H_i in a-In-Zn-O (In:Zn = 1:5), site average / HSE06 (relaxed in HSE06) (remark: a learned potential made the glass; not checked against measurements; in r2SCAN it would probably ionise first at some sites; a larger cell would probably lower r2SCAN's barrier at some sites) / lowest saddle-point energy relative to the initial site for one H hop between metals, q = -1: 0.98 eV
oxygen vacancy (V_O) in amorphous indium gallium zinc oxide with In:Ga:Zn = 1:1:2, average over 3 sites, each O site surrounded by 2 Ga + 1 Zn / HSE06 (remark: a learned potential made the glass; not checked against measurements) / minimum single-hop barrier for vacancy migration, q = +2: 0.60 eV
H_i defect in amorphous In-Ga-Zn oxide, cation ratio In:Ga:Zn = 1:4:1, site-averaged (n = 5), hydroxyl O bound to 1 In and 1 Ga / HSE06 (remark: a learned potential made the glass; not checked against measurements) / lowest single-hop barrier, charge +1, proton hopping to another O: 0.74 eV
O vacancy binding two H atoms in amorphous In-Ga-Zn-O (In:Ga:Zn = 3:1:2), site average / HSE06 (relaxed in HSE06) (remark: a learned potential made the glass; not checked against measurements; in r2SCAN it would probably ionise first at some sites) / lowest saddle-point energy relative to the initial site for one H hop between metals, q = 0: 0.73 eV
interstitial H in amorphous In-Ga-Zn oxide (In:Ga:Zn = 2:1:1), mean over sites / DD-PBE0 (remark: a learned potential made the glass; not checked against measurements; in r2SCAN it would probably ionise first at some sites) / lowest saddle-point energy relative to the initial site for one H hop between metals, q = -1: 0.83 eV
one H sitting in an O vacancy of amorphous In-Ga oxide having In:Ga = 1:2, site average / DD-PBE0 (remark: a learned potential made the glass; not checked against measurements) / lowest saddle-point energy relative to the initial site for one H hop between metals, q = +1: 1.43 eV / lowest elementary-step barrier for H leaving a metal to become a hydroxyl, charge +1: 1.34 eV
one H sitting in an O vacancy of amorphous In-Zn oxide having In:Zn = 1:3, 9-site average, local environment 1 In + 3 Zn / HSE06 (remark: a learned potential made the glass; not checked against measurements; in r2SCAN it would probably ionise first at some sites) / lowest elementary-step barrier for H leaving a metal to become a hydroxyl, charge +1: 1.20 eV
oxygen vacancy (V_O) in amorphous indium gallium zinc oxide with In:Ga:Zn = 1:3:6, site average / r2SCAN (remark: a learned potential made the glass; not checked against measurements) / minimum single-hop barrier for vacancy migration, q = +2: 0.68 eV
H_O (one H on an O site) in amorphous In-Ga-Zn oxide with In:Ga:Zn = 4:2:3, 3-site average, local environment 3 In + 1 Zn / HSE06 (remark: a learned potential made the glass; not checked against measurements; in r2SCAN it would probably ionise first at some sites) / lowest elementary-step barrier for H leaving a metal to become a hydroxyl, charge +1: 1.26 eV
V_O defect in amorphous InGaZnO4 generated with a cooling rate of 3 K/ps, first shell of O site = 2 In + 1 Ga + 1 Zn, mean, n = 5 sites / HSE06 (remark: a learned potential made the glass; not checked against measurements) / minimum single-hop barrier for vacancy migration, q = +2: 0.54 eV
an O vacancy in amorphous In2O3, mean over sites / DD-PBE0 (remark: a learned potential made the glass; not checked against measurements; only 4 of 28 sites gave a value; in r2SCAN it would probably ionise first at most sites; a larger cell would probably lower r2SCAN's barrier at most sites) / minimum single-hop barrier for vacancy migration, q = 0: 1.73 eV
oxygen vacancy (V_O) in amorphous gallium zinc oxide with Ga:Zn = 5:1, site average / DD-PBE0 (remark: a learned potential made the glass; not checked against measurements; only 4 of 32 sites gave a value; in r2SCAN it would probably ionise first at some sites) / lowest single-hop barrier (charge 0, the O about it rearrange, while its electrons stay on the same two metals): 1.29 eV
H_i defect in amorphous In-Ga-Zn oxide, cation ratio In:Ga:Zn = 4:1:1, site average / DD-PBE0 (remark: a learned potential made the glass; not checked against measurements) / lowest single-hop barrier, charge +1, proton hopping to another O: 0.57 eV
O vacancy holding two H in amorphous Ga-Zn oxide (Ga:Zn = 1:5), site average / r2SCAN (remark: a learned potential made the glass; not checked against measurements) / lowest saddle-point energy relative to the initial site for one H hop between metals, q = 0: 0.65 eV / lowest one-step barrier height ΔE‡ from a pair of M–H species to M–H plus hydroxyl (q = 0): 1.86 eV / minimum elementary-step reaction barrier from two metal-coordinated H to H2 (defect charge 0): 1.75 eV
an interstitial H2 molecule in amorphous In-Ga-Zn oxide (In:Ga:Zn = 1:1:4), mean over sites beside voids / HISS (remark: a learned potential made the glass; not checked against measurements) / lowest single-step barrier for H2 → M–H + OH (q = 0): 0.51 eV / lowest single-hop migration barrier of H2 in charge state 0: 0.89 eV
an O vacancy in amorphous In-Ga-Zn oxide (In:Ga:Zn = 1:2:1), mean over sites / r2SCAN (remark: a learned potential made the glass; not checked against measurements) / minimum single-hop barrier for vacancy migration, q = +2: 0.57 eV
a-Ga2O3 with interstitial H, site average / HISS (remark: a learned potential made the glass; not checked against measurements; in r2SCAN it would probably ionise first at some sites) / lowest saddle-point energy relative to the initial site for one H hop between metals, q = -1: 0.96 eV
H_O (one H on an O site) in amorphous In-Ga-Zn oxide with In:Ga:Zn = 2:3:1, 7-site average, local environment 1 In + 2 Ga / HSE06 (remark: a learned potential made the glass; not checked against measurements; in r2SCAN it would probably ionise first at some sites) / lowest elementary-step barrier for H leaving a metal to become a hydroxyl, charge +1: 1.21 eV
an O vacancy holding two H in amorphous In-Ga-Zn oxide (In:Ga:Zn = 2:1:3), mean over sites / DD-PBE0 (remark: a learned potential made the glass; not checked against measurements) / lowest saddle-point energy relative to the initial site for one H hop between metals, q = 0: 0.65 eV
an O vacancy holding two H in amorphous In-Ga-Zn oxide (In:Ga:Zn = 2:1:2), mean over sites / r2SCAN (remark: a learned potential made the glass; not checked against measurements) / lowest saddle-point energy relative to the initial site for one H hop between metals, q = 0: 0.54 eV
oxygen vacancy (V_O) in amorphous indium zinc oxide with In:Zn = 5:1, average over 3 sites, each O site surrounded by 3 In + 1 Zn / HSE06 (remark: a learned potential made the glass; not checked against measurements) / minimum single-hop barrier for vacancy migration, q = +2: 0.58 eV
H_i in a-In-Ga-O (In:Ga = 1:1), site average / HSE06 (remark: a learned potential made the glass; not checked against measurements; only 9 of 32 sites gave a value; in r2SCAN it would probably ionise first at some sites; a larger cell would probably lower r2SCAN's barrier at some sites) / lowest elementary-step barrier for H leaving a metal to become a hydroxyl, charge -1: 1.15 eV
H_i in a-In-Zn-O (In:Zn = 2:1), site-averaged (n = 8), hydroxyl O bound to 2 In and 1 Zn / HSE06 (remark: a learned potential made the glass; not checked against measurements) / lowest single-hop barrier, charge +1, proton hopping to another O: 0.66 eV
one H sitting in an O vacancy of amorphous In-Zn oxide having In:Zn = 1:2, site average / HSE06 (remark: a learned potential made the glass; not checked against measurements; in r2SCAN it would probably ionise first at some sites) / lowest elementary-step barrier for H leaving a metal to become a hydroxyl, charge +1: 1.30 eV / lowest saddle-point energy relative to the initial site for one H hop between metals, q = +1: 1.64 eV